formula, space group, case, theory, remark, result
rhombohedral cesium germanium bromide, "R3m, No. 160", "(11-20)-oriented surface, film 4.0 angstroms in thickness", PBE+D3, -, valence band maximum below the vacuum level 5.7 eV
CaZn2Ge2, P4/nmm, "(100) surface, 4.2 Å film", DFT-PBEsol, -, electronic density of states near the Fermi level (within about 0.2 eV) 0.388 states/eV per atom
trigonal MoHfC2, "P-3m1, No. 164", "Nb_Hf defect, 1-in-9 replacement", DFT-PBE, -, electronic density of states near the Fermi level (within about 0.4 eV) 0.467 states/eV per atom
C49 hafnium digermanide, -, -, DFT-PBEsol, -, electronic density of states near the Fermi level (within about 0.4 eV) 0.278 states/eV per atom
monoclinic ReMoS4, "Pm, No. 6", "nanosheet, 4 ML", DFT (LDA), -, electron work function 4.7 eV
rhombohedral Cd5S3SeTe, "R3m, No. 160", "(11-20)-oriented surface, film 6.4 angstroms in thickness", PET-OMat-S (machine-learned potential), -, γ_surf 0.3 J/m2
WMoTe4, Pm, "Bi substituting for Te (site 4 of 8), 1 in 16", DFT (LDA), "doubtful: the k-mesh, or the interpolation on it, may be too coarse", electronic density of states near the Fermi level (within about 0.4 eV) 0.359 states/eV per atom
trigonal GaBP2, "P3m1, No. 156", -, SCAN, -, effective mass of electrons 0.32 m_e